Computed values

Formula & Symmetry & Case & observed & Functional & Formation energy [eV/atom] \\
\hline
Ni9O10 (nickel oxide) & P-1 & - & - & r²SCAN & -1.13 \\
intermetallic Zr5AlPb3 & P63/mcm & - & - & r²SCAN & -0.45 \\
intermetallic Pt4Cu3Sn & I4/mmm & - & - & r²SCAN & -0.30 \\
scheelite-type WBaO4 & - & - & formation enthalpy = -2.942 eV/atom (298 K) & r²SCAN & -2.88 \\
intermetallic ErScIn6 & P4/mmm & - & - & r²SCAN+rVV10 & -0.47 \\
intermetallic Ti3Cu2 & I4/mmm & - & - & revTPSS & -0.07 \\
intermetallic BaCu & P63/mmc & - & - & r²SCAN+rVV10 & -0.02 \\
Cu4ZrTe4 (copper zirconium telluride) & P-43m & - & - & r²SCAN & -0.37 \\
intermetallic LaHfPt & P4/nmm & - & - & r²SCAN & -0.93 \\
SrPrCuSe3 (strontium praseodymium copper selenide) & Pnma & - & - & r²SCAN+rVV10 & -1.78 \\
SrZn7Si8Sb4As12 & P1 & no spin & - & r²SCANh & -0.22 \\
intermetallic TbTa2Os2 & I4/mmm & - & - & r²SCAN & -0.37 \\